Within r²SCAN+rVV10, bilayer MgBr2 (remark: this method failed a lab check: normal stiffness) is found to have a normal interface stiffness (K_nn) of 38.3 GPa/nm.

Within r²SCAN+rVV10, bilayer PtSeS is found to have a normal interface stiffness (K_nn) of 41.3 GPa/nm, an interlayer shear stiffness of 38.2 GPa/nm and a spacing between the closest atomic planes of the two layers of 2.76 angstrom.

bilayer KC2H3O3 was studied in r²SCAN+rVV10 (remark: this method failed a lab check: normal stiffness), where its normal interface stiffness (K_nn) equals 36.3 GPa/nm.

bilayer Ti2PSe2 was studied in r²SCAN+rVV10, where its normal interface stiffness (K_nn) equals 67.1 GPa/nm, its interlayer shear stiffness equals 20.4 GPa/nm and its spacing between the closest atomic planes of the two layers equals 3.04 angstrom.

bilayer ZrI2 was studied in r²SCAN+rVV10 (remark: this method failed a lab check: normal stiffness), where its normal interface stiffness (K_nn) equals 41.0 GPa/nm.

Within r²SCAN+rVV10, bilayer TiNI (remark: this method failed a lab check: normal stiffness) is found to have a normal interface stiffness (K_nn) of 42.6 GPa/nm.

bilayer CoI2 was studied in r²SCAN+rVV10 (remark: this method failed a lab check: normal stiffness), where its normal interface stiffness (K_nn) equals 37.8 GPa/nm.

Within r²SCAN+rVV10, bilayer Ti2SbTe2 is found to have a normal interface stiffness (K_nn) of 55.5 GPa/nm, an interlayer shear stiffness of 20.0 GPa/nm and a spacing between the closest atomic planes of the two layers of 3.22 angstrom.

Within r²SCAN+rVV10, bilayer Pd2TlSe3 (remark: this method failed a lab check: normal stiffness) is found to have a normal interface stiffness (K_nn) of 75.0 GPa/nm.

bilayer Pb2As2Te5 was studied in r²SCAN+rVV10, where its normal interface stiffness (K_nn) equals 27.0 GPa/nm, its interlayer shear stiffness equals 17.5 GPa/nm and its spacing between the closest atomic planes of the two layers equals 2.83 angstrom.

bilayer LaTe2S was studied in r²SCAN+rVV10, where its normal interface stiffness (K_nn) equals 57.2 GPa/nm, its interlayer shear stiffness equals 15.7 GPa/nm and its spacing between the closest atomic planes of the two layers equals 3.72 angstrom.

Within r²SCAN+rVV10, bilayer TiS2 is found to have a normal interface stiffness (K_nn) of 70.7 GPa/nm, an interlayer shear stiffness of 22.5 GPa/nm and a spacing between the closest atomic planes of the two layers of 2.95 angstrom.